At the HSE06 on r²SCAN geometries level, an In atom (bonded to 5 O at 2.08 to 2.27 Å) in amorphous InGaZnO₄ (a-InGaZnO₄) (defect-free quenched configuration #3) (remark: such values missed their lab check, which had only other elements; a learned potential made the glass) shows a C_Q(¹¹⁵In) of -173 MHz.
At the r2SCAN meta-GGA level, an In atom (bonded to 5 O; to 6 O without the defect; 3.49 Å from the defect) at interstitial H (charge -1; as a hydroxyl; nearest metals In at 2.4 Å, In at 2.5 Å, In at 2.6 Å, In at 2.8 Å and In at 3.1 Å) in amorphous In₂O₃ (a-In₂O₃) (remark: such values missed their lab check, which had only other elements; a learned potential made the glass; the structure isn't a minimum in HSE06; metals trap two of the electrons, and in HSE06 such forms are almost never as stable as charge +1; includes a lasting rearrangement of the glass) shows a C_Q(¹¹⁵In) of -152 MHz and an asymmetry parameter of the nuclear quadrupole interaction of 0.58.
At the HSE06 on r²SCAN geometries level, an In atom (bonded to 5 O; to 6 O without the defect; 3.95 Å from the defect) at interstitial H (charge -1; as a hydroxyl; nearest metals Ga at 2.4 Å, In at 2.5 Å, In at 2.6 Å, Zn at 2.7 Å and In at 3.0 Å) in amorphous In-Ga-Zn oxide (In:Ga:Zn = 2:1:1) (remark: such values missed their lab check, which had only other elements; a learned potential made the glass; it may ionize in a larger cell; metals trap two of the electrons, and in HSE06 such forms are almost never as stable as charge +1) shows a C_Q(¹¹⁵In) of -155 MHz.
At the LAK on r²SCAN geometries level, an In atom (bonded to 5 O; to 6 O without the defect; 2.55 Å from the defect) at interstitial H (charge -1; as a hydroxyl; nearest metals In at 2.6 Å, In at 2.6 Å, In at 2.8 Å, In at 2.9 Å and In at 3.0 Å) in amorphous In-Ga-Zn oxide (In:Ga:Zn = 10:1:1) (remark: such values missed their lab check, which had only other elements; a learned potential made the glass; it may ionize in a larger cell; metals trap two of the electrons, and in HSE06 such forms are almost never as stable as charge +1; includes a lasting rearrangement of the glass) shows a C_Q(¹¹⁵In) of -139 MHz.
At the HSE06 on r²SCAN geometries level, an In atom (bonded to 5 O at 2.06 to 2.21 Å) in amorphous InGaZnO_x (In/Ga/Zn molar ratio 2/2/1) (defect-free quenched configuration #6) (remark: such values missed their lab check, which had only other elements; a learned potential made the glass; the sign means little, as η is near 1) shows a C_Q(¹¹⁵In) of -221 MHz.
At the HSE06 on r²SCAN geometries level, an In atom (bonded to 6 O; to 5 O without the defect; 2.72 Å from the defect) at interstitial H (charge -1; as a hydroxyl; nearest metals Zn at 2.4 Å, Zn at 2.4 Å, In at 2.7 Å, In at 2.7 Å and Ga at 2.7 Å) in amorphous InGaZnO_x (In/Ga/Zn molar ratio 5/1/3) (remark: such values missed their lab check, which had only other elements; a learned potential made the glass; it may ionize in a larger cell; metals trap two of the electrons, and in HSE06 such forms are almost never as stable as charge +1; the sign means little, as η is near 1) shows a C_Q(¹¹⁵In) of 205 MHz.
According to r2SCAN meta-GGA, an In atom (bonded to 5 O at 2.06 to 2.24 Å) in amorphous In-Ga-Zn oxide (In:Ga:Zn = 3:1:2) (defect-free, quenched sample 3) (remark: such values missed their lab check, which had only other elements; a learned potential made the glass) has a C_Q(¹¹⁵In) of 269 MHz and an asymmetry parameter of the nuclear quadrupole interaction of 0.76.
According to r2SCAN meta-GGA, an In atom (bonded to 6 O at 2.06 to 2.28 Å) in amorphous InGaZnO_x (In/Ga/Zn molar ratio 3/1/1) (defect-free quenched configuration #4) (remark: such values missed their lab check, which had only other elements; a learned potential made the glass) has a C_Q(¹¹⁵In) of 220 MHz and an asymmetry parameter of the nuclear quadrupole interaction of 0.89.
At the HSE06 on r²SCAN geometries level, an In atom (bonded to 5 O; 3.03 Å from the defect) at interstitial H (charge +1; as a hydroxyl; nearest metals In at 2.7 Å, In at 2.8 Å, In at 2.8 Å, In at 3.0 Å and In at 3.0 Å) in amorphous In-Ga oxide (In:Ga = 3:1) (remark: such values missed their lab check, which had only other elements; a learned potential made the glass; includes a lasting rearrangement of the glass) shows a C_Q(¹¹⁵In) of 128 MHz.